DFT results

compound, symmetry, system, method, remark, result
FePt2Mn, "C2/m, monoclinic", -, PBEsol+DMFT, -, maximum long-time d-shell magnetic moment in the paramagnetic phase 3.767 μB; largest instantaneous d-shell magnetic moment 3.900 μB
rhombohedral BiFeO3, "R3c, rhombohedral", -3% biaxial strain in the (0001) plane, PBEsol+DMFT, -, maximum long-time d-shell magnetic moment in the paramagnetic phase 4.662 μB; largest instantaneous d-shell magnetic moment 4.692 μB
Co4PtAl5, P4/mmm, -, PBEsol+DMFT, -, maximum long-time d-shell magnetic moment in the paramagnetic phase 0.151 μB; largest instantaneous d-shell magnetic moment 1.319 μB; quasiparticle mass enhancement 1/Z 1.331
V4In2CO, "P-3m1, trigonal", -, PBEsol+DMFT, -, maximum long-time d-shell magnetic moment in the paramagnetic phase 0.277 μB; largest instantaneous d-shell magnetic moment 1.846 μB; quasiparticle mass enhancement 1/Z 1.353
FeB, "Cmcm, orthorhombic", +1.2% biaxial strain in the (001) plane, PBEsol+DMFT, -, maximum long-time d-shell magnetic moment in the paramagnetic phase 1.032 μB; largest instantaneous d-shell magnetic moment 1.953 μB; quasiparticle mass enhancement 1/Z 2.858
Mg2V4CN, "P-3m1, trigonal", -, PBEsol+DMFT, -, maximum long-time d-shell magnetic moment in the paramagnetic phase 0.251 μB; largest instantaneous d-shell magnetic moment 1.899 μB; quasiparticle mass enhancement 1/Z 1.334
Sr2RuAlO6, Fm-3m, +1% biaxial strain in the (001) plane, PBEsol+DMFT, not the ground state, maximum long-time d-shell magnetic moment in the paramagnetic phase 2.293 μB; largest instantaneous d-shell magnetic moment 2.618 μB
HfRuNiSi2, "I-4m2, tetragonal", -, PBEsol+DMFT, -, maximum long-time d-shell magnetic moment in the paramagnetic phase 0.069 μB; largest instantaneous d-shell magnetic moment 1.401 μB; quasiparticle mass enhancement 1/Z 1.096
Co2FeSi, "Fm-3m, cubic", -, PBEsol+DMFT, -, maximum long-time d-shell magnetic moment in the paramagnetic phase 2.518 μB; largest instantaneous d-shell magnetic moment 2.724 μB
HfV4W, "F-43m, cubic", -, PBEsol+DMFT, -, maximum long-time d-shell magnetic moment in the paramagnetic phase 0.244 μB; largest instantaneous d-shell magnetic moment 1.875 μB; quasiparticle mass enhancement 1/Z 1.184
WPdPt, Cmcm, +3.6% biaxial strain in the (100) plane, PBEsol+DMFT, -, maximum long-time d-shell magnetic moment in the paramagnetic phase 0.018 μB; largest instantaneous d-shell magnetic moment 0.794 μB; quasiparticle mass enhancement 1/Z 1.017
D019 Fe3Sn, P63/mmc, +1.8% shear strain between [11-20] and [0001], PBEsol+DMFT, -, maximum long-time d-shell magnetic moment in the paramagnetic phase 1.904 μB; largest instantaneous d-shell magnetic moment 2.389 μB